Calculated properties

crystal  symmetry  functional  formation energy [eV per atom]
In2Mg3S6  R3  r²SCAN+rVV10  -1.21
AlIn6Mg12  R-3  DFT-r2SCAN  -0.02
As2AuBa6N  P21/c  r²SCAN+rVV10  -0.95
Ca2FeGa4Ir3  P-4m2  DFT-r2SCAN  -0.54
CaCr2LaO6  Pmn21  r²SCAN+U  -2.92
PSnY2  R-3m  r²SCAN+rVV10  -1.31
K2PtI6  P4/mnc  r²SCAN+rVV10  -0.88
Mg2Au5Zn  Pbam  DFT-r2SCAN  -0.41
Ba8InSn2  Immm  DFT-r2SCAN  -0.45
BRh  P63/mmc  DFT-r2SCAN  -0.43
InMg2Rh  I-4m2  DFT-r2SCAN  -0.38
Ga4HCl6  Pmn21  r²SCAN+rVV10  -0.99
Li4NiFeO6  C2  r²SCAN+U  -1.72
Pb2Te6Tl3U  C2/m  r²SCAN+rVV10  -0.57
Au3La6N2  I4/mmm  DFT-r2SCAN  -0.99
BaIO6V  P1  DFT-r2SCAN  -1.93
Al3HfTi2  Cmmm  DFT-r2SCAN  -0.42
CoInSe3Ta  P21/m  DFT-r2SCAN  -0.58
Sr7TeI12  R-3  r²SCAN+rVV10  -1.92
CsLiPb2Br6  R3  r²SCAN+rVV10  -1.34
PuS6Y3  P21/m  DFT-r2SCAN  -2.35
As5Ba8Br  I-4  r²SCAN+rVV10  -1.54
Li2SrMnCl6  R3  r²SCAN+U  -2.12
ordered CaPtAs0.5P0.5  Pmc21  DFT-r2SCAN  -1.25
CeCoGa  C2/m  DFT-r2SCAN  -0.52
Eu2H7Rh  C2/c  DFT-r2SCAN  -0.61
C14H15ClN2  P21  r²SCAN+rVV10  -0.05
AuNbTa2  P4/mmm  DFT-r2SCAN  -0.06
NbNi14Si  P4/mmm  DFT-r2SCAN  -0.12
AlB2Ni5Zn2  P4/mbm  DFT-r2SCAN  -0.29
SrPdCuGa2  I-4m2  DFT-r2SCAN  -0.52
As2Cl9Cs3  P-3m1  r²SCAN+rVV10  -1.61